Calculated properties

| crystal | symmetry | theory | remark | net moment [μB/atom] |
|---|---|---|---|---|
| orthorhombic Fe4ZnC2 | Pnma | r2SCAN | the magnetic order is undecided | 0.00 |
| orthorhombic Hf2GaC | Cmcm | r2SCAN | - | 0.00 |
| trigonal Na2BaMg(PO4)2 | P-3 | r2SCAN | - | 0.00 |
| rhombohedral AgPd2Te6 | R-3 | r2SCAN+rVV10 | - | 0.00 |
| monoclinic Li5Au6Al | P2/m | r2SCAN | - | 0.00 |
| rock-salt CdSe | - | r2SCAN+rVV10 | - | 0.00 |
| monoclinic Tl2CdZnF6 | P2/c | r2SCAN+rVV10 | - | 0.00 |
| tetragonal Re2Si3 | I4/mmm | r2SCAN | - | 0.00 |
| orthorhombic BiInF6 | Pmc21 | r2SCAN+rVV10 | - | 0.00 |
| monoclinic Zn2P2Se6 | C2/c | r2SCAN+U+rVV10 | - | 0.00 |
| double perovskite LiSr2OsO6 | - | r2SCAN | the magnetic order is undecided | 0.10 |
| CuAu-ordered CuInTe2 | - | r2SCAN+rVV10 | - | 0.00 |